Simulation summary

hydroxylated monoclinic ZrO2 (001) slab, 7.5 bridging OH per nm², 3.7 OH per nm² replaced by Br, periodic surface cell, 1.07 nm² in area; r2SCAN+rVV10; mean Bader charge before modification of surface Zr bonded to 1 Br of the added atoms 2.66 e; average Bader charge on surface Zr atoms with 1 added Br, after surface modification 2.62 e; ⟨d(Zr–O)⟩ of the intact back bonds before modification for surface Zr bonded to 1 of the added Br atoms 2.137 angstrom; mean bond distance from surface Zr carrying 1 added Br to its back-bonded O neighbors, intact bonds, after modification 2.109 angstrom